HISS gives Ga on Si's site near the interface of amorphous SiO2 on amorphous InGaZnO4 (5.7 Å into the amorphous SiO2 from interface 2, at a site bonded to 4 O) (remark: one site in one model; a metastable level in HSE06; involves a charge at which the stack's own anions bond to each other; the same calculation in HSE06 missed its lab check) a thermodynamic transition level ε(+1/0) relative to the valence band maximum of amorphous InGaZnO<sub>4</sub> of 2.01 eV.
TASK predicts that O-site N near the a-Al<sub>2</sub>O<sub>3</sub>/a-InGaZnO<sub>4</sub> interface (within a-Al<sub>2</sub>O<sub>3</sub>, 1.4 Å beyond interface 2, first shell of 3 Al) (remark: one site in one model; the glass itself may hold the carrier; includes a wider rearrangement of the stack; not converged with the cell's size; an unsure charge correction; the same calculation in HSE06 missed its lab check) has a thermodynamic transition level ε(+5/+4) relative to the valence band maximum of amorphous InGaZnO<sub>4</sub> of 0.43 eV and a thermodynamic transition level ε(+4/0) relative to the valence band maximum of amorphous InGaZnO<sub>4</sub> of 0.70 eV.
r²SCAN predicts that aluminum on the gallium site with added fluorine near the interface of a-HfO<sub>2</sub> on a-InGaZnO<sub>4</sub> (a-InGaZnO<sub>4</sub> side of interface 1, d = 2.9 Å) (remark: one site in one model; a metastable level in HSE06; its depth differs with its charge; the same calculation in HSE06 missed its lab check) has a thermodynamic transition level ε(0/-1) relative to the valence band maximum of amorphous InGaZnO<sub>4</sub> of 0.48 eV.